## c-BN, C_B, charge +1, atom: C with 4 N at 1.51 Å, part of the defect
HSE06 ΔSCF on r2SCAN geometries results
remark: such values missed their lab check
C 1s core-level shift with respect to C_N in the -1 charge state: 9.86 eV

## gas-phase dissociative electron attachment e⁻ + GeH2(NMe2) → GeH(NMe2) + H⁻
ωB97M-V//ωB97X-D3(BJ) results
remark: not checked against measurements
E_th (thermochemical, 0 K): 0.87 eV

## uncovered TiN(100) compared with amorphous SiO2 having an OH density of 4.1 nm⁻², initial uptake of (2,4-dimethylpentadienyl)(ethylcyclopentadienyl)ruthenium after the inhibitor pyridine (100 Pa; a layer with a one-molecule gap in each cell wherever it stays), precursor at 10 Pa
transition-state theory on optB88-vdW//r2SCAN+rVV10 (no better than guessing on published processes) results
remark: r2SCAN+rVV10 missed its lab check on sticking probabilities; first steps on ideal surfaces, not a film's selectivity; one patch of a glass that a learned potential made; the slab has a lower form; this approach missed its lab check on selectivity; uptake on SiO2 is rough; uptake on TiN(100) may be too low
orders of magnitude in uptake-rate ratio, TiN(100) over SiO2, at 250 °C: -52.7
orders of magnitude in uptake-rate ratio, TiN(100) over SiO2, at 350 °C: -45.2

## a-InGaZnO4 at a low density of 5.24 g/cm³, O atom (bonded to 1 Ga and 3 Zn; 3.07 Å from the defect) at an O vacancy holding two H (charge +2; as one H on metal and a hydroxyl; the missing O was bonded to 2 In and 2 Zn; nearest metals Zn at 1.9 Å, Zn at 2.0 Å, In at 2.3 Å, In at 2.7 Å and Ga at 3.5 Å)
r²SCAN results
remark: not checked against measurements; a learned potential made the glass; without the cell's charged background, about 0.2 eV higher per unit of positive charge; with the core hole its sign may differ
initial-state O 1s core-level shift (CLS) from the mean O binding energy in the defect-free film: 0.19 eV
change in the atom's initial-state O 1s binding energy on introducing the defect: 0.18 eV

## Si vacancy near the SiO2/Si0.75Ge0.25(001) interface (Si0.75Ge0.25 strained to Si), 8.9 Å into the Si0.75Ge0.25 from interface 2, at a site bonded to 1 Ge + 3 Si, Fermi level at the VBM of Si0.75Ge0.25, against Si
HSE results
remark: one site in one model; not converged with the cell's size; not checked against measurements
formation energy for a defect charge of +1: 3.87 eV

## second intermediate in the aqueous cleavage of the Si-Si bond of SiH(GeH3)2-SiH3 (a cluster model of SiGe) by HF2⁻, 3 further explicit waters, etchant at 1 mol/L, associative path; at this point: with the bond broken and a new group on the center
ωB97M-V/SMD//B3LYP-D4 results
Si–Si(leaving group) Wiberg bond index: 0.06
IAO atomic charge at the Si centre: 0.74 e
q_IAO(leaving Si): -0.23 e
Wiberg bond index of the newly formed Si–F bond: 0.54

## the gas-phase dissociative ionization e⁻ + CoOI2 → CoI2⁺ + O + 2 e⁻
CCSD(T)//ωB97X-D3(BJ) results
remark: not checked against measurements; a ground state's spin is unsure
E_th (thermochemical, 0 K): 11.40 eV

## MoOCl3(ads) → MoOCl2(ads) + Cl(ads) on Si-terminated tetragonal MoSi2(112)
optB88-vdW//rev-vdW-DF2 results
remark: this method puts whole depositions too far uphill
reaction energy at infinite separation of the adsorbed species: -0.94 eV

## the aqueous cleavage of the Si-Br bond of SiH2(SiH3)-Br (a cluster model of silicon after a halogen's etch) by water (helped by HF), 3 further explicit waters, etchant at 1 mol/L, associative path
ωB97M-V/SMD//B3LYP-D4 results
remark: this method missed its lab check; no saddle was found, so a constrained structure stands in for it
relative electronic energy of TS1 (Si–O bond forming, separated reactants = 0): -19.8 kJ mol⁻¹

## hydroxylated α-cristobalite SiO2(101) (single silanols, 4.9 OH/nm²), C atom (in C2H7HfO3; bonded to 3 H and O; one of 2 alike) of the adsorbed product of the step O-Hf(OMe)3* + H2O → O-Hf(OH)(OMe)2* + MeOH (earlier: Hf(OMe)4 monomer binds at O-H and loses OMe as MeOH), coverage 0.61 per nm²
r2SCAN ΔSCF on r2SCAN+rVV10 geometries results
remark: not checked against measurements; the product may have lower forms
binding-energy shift of the C 1s photoemission line relative to C attached to 3 H and one O in gaseous tetramethoxyhafnium: -0.06 eV
initial-state part of the C 1s shift (relative to C bonded to 3 H and O in gaseous Hf(OMe)4): 0.66 eV
final-state (screening) part of the C 1s shift (relative to C bonded to 3 H and O in gaseous Hf(OMe)4): -0.72 eV

## gas-phase reaction MgCpCl → MgCp + Cl
a collision-limit estimate on r2SCAN-D4//PBE0-D3(BJ) results
remark: not checked against measurements
maximum possible log10 k∞ at 200 °C, k∞ in s⁻¹: -35.3
maximum possible log10 k∞ at 300 °C, k∞ in s⁻¹: -26.2
maximum possible log10 k∞ at 400 °C, k∞ in s⁻¹: -19.8

## otherwise clean Ge(001)-2×1 with one Sn atom at the other end of the first atom's dimer, reaction Cl* + H* → HCl(g) (recombinative desorption) at neighbouring atoms of two dimers in one row (Ge-Cl and Ge-H), 2.56 nm² cell
r2SCAN+rVV10 results
ZPE correction to the barrier: -0.07 eV
zero-point energy correction to the reaction energy to the separated products: -0.05 eV